formula; symmetry; case; functional; remark; energy relative to the P-62m phase [meV atom⁻¹]
dipotassium disulfide; P6_3/mmc, hexagonal; started as wurtzite; AM05; doubtful: it includes the strain energy of another functional's geometry; 736.3
HfRuGe; Ima2, orthorhombic; -; r2SCAN-L; doubtful: it includes the strain energy of another functional's geometry; -14.30
AgZn5; F-43m; -; hybrid DFT (HSE06); doubtful; 61.22
YNiIn; C2/m, monoclinic; -; MS0; doubtful: it includes the strain energy of another functional's geometry; 25.74
half-Heusler ScAuSn; F-43m; -; hybrid DFT (HSE06); doubtful: it includes the strain energy of another functional's geometry; -185.9
titanium monoxide; Fm-3m, cubic; -; DFT (LDA); doubtful: it includes the strain energy of another functional's geometry; 245.4
HfIrSn; Pnma, orthorhombic; -; hybrid DFT (HSE06); doubtful: it includes the strain energy of another functional's geometry; 193.0
Ca2In; Cmc21; -; r2SCAN+rVV10; doubtful: it includes the strain energy of another functional's geometry; 111.6
LiNi5; Cmmm; -; PBEsol+SOC; doubtful: it includes the strain energy of another functional's geometry; -0.71